Computed values

Task: estimate the ωB97M-V//ωB97X-D3(BJ) result for the gas-phase protolysis NiCp2 + N2H4 → Ni(NH2NH)Cp + CpH.
Answer: Eckart tunneling factor at the highest transition state (100 °C, triplet path) 1.1, Eckart tunneling factor at the highest transition state (200 °C, triplet path) 1.1, Eckart tunneling factor at the highest transition state (300 °C, triplet path) 1 and Eckart tunneling factor at the highest transition state (400 °C, triplet path) 1

Q: What does ωB97M-V//ωB97X-D3(BJ) give for the gas-phase reaction CoCp(CO) + Si(NH2)4 → CoH(NHSi(NH2)3)Cp(CO) (second reactant: a molecular model of an amino group; surface modeled: silicon nitride)?
A: The Eckart tunneling factor at the highest transition state (100 °C, singlet path) is 1.9, the Eckart tunneling factor at the highest transition state (200 °C, singlet path) is 1.5, the Eckart tunneling factor at the highest transition state (300 °C, singlet path) is 1.3 and the Eckart tunneling factor at the highest transition state (400 °C, singlet path) is 1.2.